revPBE predicts that fcc elemental tin (remark: doubtful: it includes the strain energy of another functional's geometry) has an energy relative to the β-Sn phase of 19.20 meV atom⁻¹.